{"formula": "GaIn2As2Sb", "sg": "P3m1, #156", "case": "uniaxial [0001] strain of +1.6%", "xc": "DFT-PBEsol", "cell volume per atom [Å³/atom]": 28.6}
{"formula": "GeBi4STe6", "sg": "P-3m1, #164", "xc": "optPBE-vdW", "heat of formation [eV/atom]": -0.25}
{"formula": "In3Ti4", "sg": "P6/mmm, #191", "xc": "WC", "density of states N(E) averaged over approximately E_F ± 0.2 eV [states/eV per atom]": 0.550}
{"formula": "SnInSb", "sg": "P3m1, #156", "case": "uniaxial [0001] strain of -0.75%", "xc": "rev-vdW-DF2", "calculated E_g [eV]": 0.00}
{"formula": "ZnNa2SiSe4", "sg": "I-4, #82", "xc": "PET-OMAD-S (machine-learned potential)", "remark": "without LO-TO splitting", "maximum zone-center phonon frequency (no LO-TO splitting) [cm-1]": 414}
{"formula": "Ba2SeF2", "sg": "I4/mmm, #139", "xc": "HLE17", "calculated E_g [eV]": 3.52}
{"formula": "Co2MnNiB2", "sg": "Fmm2", "xc": "MACE-MPA-0 (machine-learned potential)", "remark": "without LO-TO splitting", "maximum zone-center phonon frequency (no LO-TO splitting) [cm-1]": 498}
{"formula": "Al2Ga2PAs3", "sg": "Fmm2, #42", "xc": "DFT (r2SCAN)", "calculated E_g [eV]": 1.61}
{"formula": "Al5P4As", "sg": "I-4m2, #119", "case": "ε = -3.6% along [100], all other strain components zero", "xc": "SCAN", "calculated lowest direct band-gap energy E_dir [eV]": 1.657}
{"formula": "Be2PbSnSeTe3", "sg": "Pm, #6", "xc": "hybrid DFT (HSE06)", "ρ [g/cc]": 5.997, "mean NN distance [Å]": 2.532, "lattice parameter a [Å]": 6.948, "lattice parameter b [Å]": 4.013, "lattice parameter c [Å]": 8.319, "β angle of the conventional unit cell [degrees]": 105.9}
{"formula": "In4Al2NSb5", "sg": "Pm", "xc": "DFT-PBEsol", "bulk modulus B_0 [GPa]": 51}
{"formula": "NiCo2Ge2", "sg": "R3m, #160", "xc": "r²SCAN+rVV10", "remark": "doubtful: it includes the strain energy of another functional's geometry", "heat of formation [eV/atom]": 0.04}
{"formula": "SnInAlSrO6", "sg": "R3, #146", "case": "+2% biaxial (11-20) strain at constant perpendicular cell length", "xc": "DFT (r2SCAN)", "mean NN distance [Å]": 2.049, "shortest In–neighbor distance in the first coordination shell [Å]": 2.111, "longest In–X distance (X = first-shell neighbor) [Å]": 2.282}
{"formula": "AuF2", "sg": "Cmce, #64", "case": "uniaxial [001] strain of +2%", "xc": "HSE06+D3(BJ)", "lowest zone-center optical phonon frequency (negative if imaginary) [cm-1]": -396.1}
{"formula": "Sn2Ge2SSe2Te", "sg": "Pmm2", "xc": "DFT-PBEsol", "remark": "without LO-TO splitting", "maximum zone-center phonon frequency (no LO-TO splitting) [cm-1]": 200}
{"formula": "KNa2Bi", "sg": "Fm-3m", "xc": "DFT (LDA)", "polycrystalline longitudinal sound velocity [km/s]": 3.046, "transverse acoustic velocity v_T in polycrystalline form [km/s]": 1.818, "Debye characteristic temperature from elastic data [K]": 197.0}